Calculated properties

At the LDA level, MoC (P3m1) (remark: doubtful: the average over energy may be far from the value at the Fermi level itself, and can even change the other way) shows a density of states N(E) averaged over approximately EF ± 0.4 eV of 0.436 states/eV per atom.
At the vdW-DF-cx level, Hf3CN2 (Cmcm) shows a density of states N(E) averaged over approximately EF ± 0.4 eV of 0.241 states/eV per atom.